DFT results

Compound & System & Method & Remark & Photoluminescence linewidth at 0 K for recombination of a conduction-band electron with the defect in charge state 0 [eV] \\
\hline
baddeleyite-type hafnium oxide & substitutional N impurity at the O site (N_O), on the O site with 3 Hf neighbours at a mean 2.08 Å, net spin 1 μB at charge 0 and 0 μB at charge -1, in a metastable form at charge -1 & r2SCAN & one charge is never the lowest (negative U); such values missed their lab check & 0.51 \\